rev-vdW-DF2 run on CH3NCH2/NiSi(010) (Ni/Si-terminated, axis convention b < a < c) finished: shortest adsorbate-to-substrate C–Si bond distance = 1.93 angstrom, shortest adsorbate-to-substrate N–Si bond distance = 1.80 angstrom, shortest adsorbate-to-substrate N–Ni bond distance = 2.20 angstrom, d_max(C-H) within the adsorbate = 1.11 angstrom, adsorbate C–N bond length = 1.47 angstrom
rev-vdW-DF2 run on Ti(CH3NCH2)(N(CH3)2)2Cp adsorbed on Si-terminated C49-TiSi2(021) (axes a < c < b) finished: shortest adsorbate-to-substrate C–Si bond distance = 1.98 angstrom, shortest adsorbate-to-substrate H–Ti bond distance = 2.08 angstrom, shortest adsorbate-to-substrate N–Si bond distance = 1.98 angstrom, d_max(Ti-N) within the adsorbate = 2.26 angstrom, d_max(C-N) within the adsorbate = 1.49 angstrom, d_max(Ti-C) within the adsorbate = 2.44 angstrom
rev-vdW-DF2 run on CCCC adsorbed on Si-terminated tetragonal MoSi2(112) finished: shortest adsorbate-to-substrate C–Si bond distance = 1.87 angstrom, shortest adsorbate-to-substrate C–Mo bond distance = 2.23 angstrom, r_max(C–C), adsorbate-internal bonds = 1.46 angstrom